Simulation summary

compound & symmetry & case & method & remark & result \\
\hline
α-quartz SiO$_2$ & - & interstitial Ag atom (Ag$_{i}$), charge 0, spin 1/2, about C2 symmetry, nucleus: O with 2 Si at 1.63 to 1.64 Å and 1 Ag at 2.36 Å, 2.36 Å from the atom with the most spin, mean of 2 alike & r²SCAN on HSE06 geometries & this charge is never the stable one; in a test radical the isotropic part was over 25% off the all-electron value & isotropic part of the ¹⁷O hyperfine tensor -22.8 MHz; anisotropic ¹⁷O hyperfine coupling constant b (A∥ = a + 2b) -1.87 MHz \\
α-Al$_2$O$_3$ & - & Al vacancy (VAl), charge -1, spin 1, about C1 symmetry, nucleus: O with 4 Al at 1.85 to 2.08 Å, 2.3 Å from the atom with the most spin, mean of 2 alike & DD-PBE0 on HSE06 geometries & - & isotropic part of the ¹⁷O hyperfine tensor -17.2 MHz; anisotropic ¹⁷O hyperfine coupling constant b (A∥ = a + 2b) -10.3 MHz; oxygen-17 quadrupole coupling constant (QCC) 3.22 MHz; local spin population from Voronoi analysis 0.115 electrons \\
monoclinic HfO2 & P21/c & In on Hf's site, charge 0, spin 1/2, about C1 symmetry, nucleus: O with 3 Hf at 2.09 to 2.15 Å and 1 O at 2.33 Å, 2.33 Å from the atom with the most spin & DD-PBE0 on HSE06 geometries & a lower, rearranged state exists & isotropic part of the ¹⁷O hyperfine tensor -43.9 MHz; anisotropic ¹⁷O hyperfine coupling constant b (A∥ = a + 2b) -49.2 MHz; oxygen-17 quadrupole coupling constant (QCC) -4.63 MHz; local spin population from Voronoi analysis 0.301 electrons \\